DFT results

formula & symmetry & theory & bulk modulus K [GPa] \\
\hline
Sc6Al4N3 & C2/m & r²SCAN & 117 \\
UTaC$_{2}$ & P6$_{3}$/mmc, No. 194 & r²SCAN & 238 \\